DFT results

We ran DFT (r2SCAN) on an In atom (with a share of the trapped electrons; neighbours O at 2.07, 2.30 and 2.31 Å; nearest metal In at 2.80 Å; 1.41 Å from the defect) at an O vacancy holding one H (charge -1; as H on metal; the missing O was bonded to 2 In and 1 Zn; nearest metals In at 1.4 Å, In at 2.4 Å, Zn at 2.6 Å, Ga at 3.1 Å and In at 3.7 Å) in low-density a-InGaZnO₄ model with ρ = 4.75 g·cm⁻³ (remark: not checked against measurements; a learned potential made the glass; metals trap two of the electrons, and in HSE06 such forms are almost never as stable as charge +1; without the cell's charged background, about 0.2 eV higher per unit of positive charge; with the core hole its sign may differ) and found that its In 1s BE shift (initial state only) vs. mean In BE of the defect-free film is 0.23 eV and its initial-state contribution to the In 1s binding energy shift, referenced to the same atom with no defect present is -0.02 eV.

When an In atom (bonded to 5 O; 3.91 Å from the defect) at an O vacancy holding one H (charge +1; as H on metal; the missing O was bonded to 4 In; nearest metals In at 2.1 Å, In at 2.3 Å, In at 2.3 Å, In at 2.5 Å and Ga at 3.5 Å) in a-In–Ga–Zn–O with cation ratio In:Ga:Zn = 3:1:2 is calculated with DFT (r2SCAN) (remark: not checked against measurements; a learned potential made the glass; without the cell's charged background, about 0.2 eV higher per unit of positive charge; with the core hole its sign may differ), the In 1s BE shift (initial state only) vs. mean In BE of the defect-free film is 0.19 eV and the initial-state contribution to the In 1s binding energy shift, referenced to the same atom with no defect present is 0.20 eV.

When an In atom (bonded to 5 O; 3.89 Å from the defect) at an O vacancy (charge +2; the missing O was bonded to 3 In and 1 Zn; nearest metals Zn at 2.1 Å, In at 2.2 Å, In at 2.3 Å, In at 2.3 Å and Ga at 3.4 Å) in a-In–Ga–Zn–O with cation ratio In:Ga:Zn = 10:1:1 is calculated with DFT (r2SCAN) (remark: not checked against measurements; a learned potential made the glass; without the cell's charged background, about 0.2 eV higher per unit of positive charge; with the core hole its sign may differ), the In 1s BE shift (initial state only) vs. mean In BE of the defect-free film is 0.16 eV and the initial-state contribution to the In 1s binding energy shift, referenced to the same atom with no defect present is 0.10 eV.

When an In atom (bonded to 5 O; 3.04 Å from the defect) at interstitial H (charge -1; as a hydroxyl; nearest metals In at 2.7 Å, In at 2.8 Å, In at 2.9 Å, In at 3.0 Å and In at 3.1 Å) in amorphous In2O3 is calculated with DFT (r2SCAN) (remark: not checked against measurements; a learned potential made the glass; it may ionize in a larger cell; metals trap two of the electrons, and in HSE06 such forms are almost never as stable as charge +1; without the cell's charged background, about 0.2 eV higher per unit of positive charge; with the core hole its sign may differ), the In 1s BE shift (initial state only) vs. mean In BE of the defect-free film is -0.44 eV and the initial-state contribution to the In 1s binding energy shift, referenced to the same atom with no defect present is 0.08 eV.

We ran DFT (r2SCAN) on an In atom (bonded to 6 O; 3.13 Å from the defect) at an O vacancy holding two H (charge 0; as two H on metals; the missing O was bonded to 3 In and 1 Ga; nearest metals In at 2.2 Å, In at 2.2 Å, In at 2.2 Å, Ga at 2.3 Å and In at 3.1 Å) in a-In–Ga–Zn–O with cation ratio In:Ga:Zn = 4:1:1 (remark: not checked against measurements; a learned potential made the glass; with the core hole its sign may differ) and found that its In 1s BE shift (initial state only) vs. mean In BE of the defect-free film is -0.01 eV and its initial-state contribution to the In 1s binding energy shift, referenced to the same atom with no defect present is -0.02 eV.

When an In atom (neighbours O at 2.17, 2.17, 2.23, 2.24, 2.27 and 2.62 Å; H at 2.00 Å; nearest metal In at 3.29 Å; 2.0 Å from the defect) at an O vacancy holding one H (charge +1; as H on metal; the missing O was bonded to 3 In; nearest metals In at 2.0 Å, In at 2.1 Å, In at 2.2 Å, In at 3.7 Å and In at 3.7 Å) in amorphous oxide of In and Ga in the atomic ratio 3:1 is calculated with DFT (r2SCAN) (remark: not checked against measurements; a learned potential made the glass; without the cell's charged background, about 0.2 eV higher per unit of positive charge; with the core hole its sign may differ), the In 1s BE shift (initial state only) vs. mean In BE of the defect-free film is 0.49 eV and the initial-state contribution to the In 1s binding energy shift, referenced to the same atom with no defect present is 0.66 eV.

We ran DFT (r2SCAN) on an In atom (bonded to 6 O; 3.30 Å from the defect) at an O vacancy holding two H (charge 0; as two H on metals; the missing O was bonded to 2 In and 2 Zn; nearest metals Zn at 1.9 Å, Zn at 2.3 Å, In at 2.4 Å, In at 2.6 Å and Zn at 2.7 Å) in amorphous oxide of In and Zn in the atomic ratio 1:3 (remark: not checked against measurements; a learned potential made the glass; includes a lasting rearrangement of the glass; with the core hole its sign may differ) and found that its In 1s BE shift (initial state only) vs. mean In BE of the defect-free film is -0.23 eV and its initial-state contribution to the In 1s binding energy shift, referenced to the same atom with no defect present is 0.01 eV.

When an In atom (with a share of the trapped electrons; neighbours O at 2.07, 2.10 and 2.11 Å; nearest metal In at 2.86 Å; 4.0 Å from the defect) at an O vacancy holding one H (charge -1; as H on metal; the missing O was bonded to 1 In and 2 Ga; nearest metals Ga at 1.9 Å, In at 2.0 Å, Ga at 2.7 Å, Zn at 3.1 Å and Zn at 3.3 Å) in a-In–Ga–Zn–O with cation ratio In:Ga:Zn = 2:1:1 is calculated with DFT (r2SCAN) (remark: not checked against measurements; a learned potential made the glass; it may ionize in a larger cell; metals trap two of the electrons, and in HSE06 such forms are almost never as stable as charge +1; without the cell's charged background, about 0.2 eV higher per unit of positive charge; with the core hole its sign may differ), the In 1s BE shift (initial state only) vs. mean In BE of the defect-free film is 0.08 eV and the initial-state contribution to the In 1s binding energy shift, referenced to the same atom with no defect present is -0.16 eV.